Computed values

At the r2SCANh level, BeIn7V7O28(SO4) [P1] shows an average volume per atom of 13.0 Å3/atom.